## cubic MgO (magnesium monoxide) [Fm-3m], chromium at the magnesium position, charge q = 0, 2S = 4, n_def = 1×10²⁰ cm⁻³
r2SCAN + T-matrix and Boltzmann transport results
remark: this method missed its lab check; leaves out scattering by the defect's spin or reorientation
mean phonon-defect scattering rate (2 THz): 720 ns⁻¹
mean phonon-defect scattering rate (3 THz): 180 ns⁻¹
mean phonon-defect scattering rate (4 THz): 100 ns⁻¹
mean phonon-defect scattering rate (6 THz): 120 ns⁻¹
mean phonon-defect scattering rate (8 THz): 73 ns⁻¹
mean phonon-defect scattering rate (12 THz): 75 ns⁻¹

## α-aluminum(III) oxide, copper interstitial, q = +2, 1 unpaired spin, defect density 1e20 cm⁻³, without phonon-carrier scattering
r2SCAN + T-matrix and Boltzmann transport results
remark: this method missed its lab check on dopants that give free carriers; the defect's scattering is probably a little low; leaves out scattering by the defect's spin or reorientation
mean phonon-defect scattering rate (2 THz): 36 ns⁻¹
mean phonon-defect scattering rate (3 THz): 350 ns⁻¹
mean phonon-defect scattering rate (4 THz): 210 ns⁻¹
mean phonon-defect scattering rate (6 THz): 220 ns⁻¹
mean phonon-defect scattering rate (8 THz): 200 ns⁻¹
mean phonon-defect scattering rate (12 THz): 190 ns⁻¹

## 4H-carborundum, potassium at the carbon position, 4H, C(h) site, charge state +1, 2 unpaired electrons, free-carrier scattering neglected, defect concentration 1×10²⁰ cm⁻³
r2SCAN + T-matrix and Boltzmann transport results
remark: this method missed its lab check on dopants that give free carriers; the defect's scattering is probably a little low; leaves out scattering by the defect's spin or reorientation
mean phonon-defect scattering rate (2 THz): 0.64 ns⁻¹
mean phonon-defect scattering rate (3 THz): 8.4 ns⁻¹
mean phonon-defect scattering rate (4 THz): 500 ns⁻¹
mean phonon-defect scattering rate (6 THz): 46 ns⁻¹
mean phonon-defect scattering rate (8 THz): 110 ns⁻¹
mean phonon-defect scattering rate (12 THz): 150 ns⁻¹

## bixbyite In2O3 [Ia-3], Co on In's site, S6-symmetric In site, charge +1, 1 unpaired electron, no free-carrier scattering, 1e20 defects/cm³
PBEsol (partly with r2SCAN force constants) + T-matrix and Boltzmann transport results
remark: the same calculation in r2SCAN missed its lab check on dopants that give free carriers; the defect's scattering is probably a little low; leaves out scattering by the defect's spin or reorientation; the change in the bonds probably reaches beyond the atoms calculated; sensitive to a small gap between the defect's levels
mean phonon-defect scattering rate (0.5 THz): 0.011 ns⁻¹
mean phonon-defect scattering rate (1 THz): 0.17 ns⁻¹
mean phonon-defect scattering rate (1.5 THz): 0.91 ns⁻¹
mean phonon-defect scattering rate (2 THz): 3.4 ns⁻¹
mean phonon-defect scattering rate (3 THz): 33 ns⁻¹
mean phonon-defect scattering rate (4 THz): 62 ns⁻¹